Calculated properties

Pt₃V₂ (#139)
functional: PBEsol
lowest ω_opt(Γ) (< 0 if imaginary): 72.43 1/cm

CCrTi (#189), point defect N_{C} (9-fold site), 1 in every 9 substituted
functional: PBEsol+DMFT
largest lasting magnetic moment of any d shell in the paramagnetic regime: 0.591 Bohr magnetons
largest instantaneous d-shell magnetic moment: 1.980 Bohr magnetons

S₂Te₃Y₆Zn (#12), point defect Cl_{S}, 1 in every 6 substituted
functional: r2SCAN
DOS within ~0.4 eV of E_F: 0.399 states/eV per atom

CoO₃Te(0 0 1) (#62), 5.3 Å thin film
functional: r2SCAN+rVV10
remark: not the ground state
calculated band gap: 1.14 eV

Bi₂Ge₃O₉ (#176), point defect C_{Ge}, 1 in every 6 substituted
functional: GW (G₀W₀@r2SCAN)
calculated max. energy gap near E_F: 5.099 eV
calculated electronic gap between occupied and empty levels: 5.099 eV

Sc₅SiTe₅ (#2), neutral point defect Sc_{Te} (site 1 of 3), supercell size: 33 atoms
functional: HSE03
DOS within ~0.4 eV of E_F: 0.401 states/eV per atom

KReBr6 (R-3), Ru substituting for Re, 1 in 4
functional: r2SCAN
cell parameter a: 6.965 Å
lattice constant c: 18.83 Å
doped-site bond distance d_avg, averaged over the 6 nearest neighbours: 2.473 Å
relative change in volume per atom: -1.313 %

Ti2CrN3 (C2/m)
functional: HSE06
remark: doubtful
largest atomic spin magnetic moment: 2.589 Bohr magnetons

Fe₃Pt₃V₂ (#21)
functional: MACE-MPA-0 (machine-learned potential)
remark: doubtful: the cell and its end members may not have kept one structure
energy of mixing ΔE_mix (reference states: VPt₃ and VFe₃, both in space group I4/mmm): -97.08 meV/atom

BaIn₄IrRh₂ (#166)
functional: PBEsol
calculated band gap: 0.00 eV

Ag₂Co₃Cu₃ (#156)
functional: mBEEF
DOS within ~0.4 eV of E_F: 0.584 states/eV per atom
DOS spin polarization near E_F: -51.27 %
largest atomic spin magnetic moment: 1.971 Bohr magnetons

Li2CaAg2P2 (R-3m)
functional: PBEsol
elastic stiffness c33: 93.16 GPa
elastic stiffness c44: 28.04 GPa
VRH Poisson's ratio: 0.258
v_L (polycrystal): 4.852 km/s
aggregate shear-wave velocity V_S: 2.772 km/s
elastic-constant Debye temperature T_D: 357.8 K